1. GeBi2Te4, atomically thin sheet, uniaxially strained by +2% along a shortest lattice vector: GGA-PBEsol CBM effective mass 0.11 m0
2. LaAgHf2O6 [P4/mmm, no. 123]: GGA-PBEsol CBM effective mass 0.40 m0
3. spinel sodium molybdate, +0.5% uniaxial strain parallel to [001]: GGA-PBEsol (remark: doubtful) CBM effective mass 4.49 m0
4. ordered Al0.25In0.75P [P-43m, no. 215], -1% uniaxial strain parallel to [110]: optB88-vdW CBM effective mass 0.10 m0
5. Cu2InGaO4 [P-3m1, no. 164]: PBE+U+D3(BJ) CBM effective mass 0.32 m0
6. Mg2CdHg2Te5 [I-4m2, no. 119]: LDA CBM effective mass 0.06 m0
7. ScIn2AlO6 [R3, no. 146]: GGA-PBE CBM effective mass 0.32 m0
8. ordered GeS0.5Te0.5 [Cm, no. 8], -2.4% uniaxial strain parallel to [100]: rev-vdW-DF2 (remark: doubtful) CBM effective mass 0.18 m0
9. AuScO3 [C2/c, no. 15]: GGA-PBE CBM effective mass 1.22 m0
10. ordered Ge0.5Si0.5O2 [Imm2, no. 44]: GLLB-SC CBM effective mass 0.66 m0
11. Al2ScIn3N6 [C2, no. 5]: r²SCAN CBM effective mass 0.21 m0
12. ScYAl2O6 [P-3m1, no. 164], under biaxial strain of -3% in the (0001) plane, other dimensions fixed: GLLB-SC CBM effective mass 0.49 m0